- GaScAl2N4 (Cm): hybrid DFT (HSE06) atomic volume 9.3 Å³ per atom
- CaWO3 (R-3c): MACE-MPA-0 (machine-learned potential) (remark: without LO-TO splitting) top zone-centre optical mode 488 cm^-1
- Hf2PtSe3Te3 (#8), -2% uniaxial strain along [010]: rVV10 frequency of the lowest Γ-point optical mode (negative values denote imaginary frequencies) 40.14 cm^-1
- BiSbTe3 (#8): HSE06+D3(BJ) calculated VBM–CBM gap 0.48 eV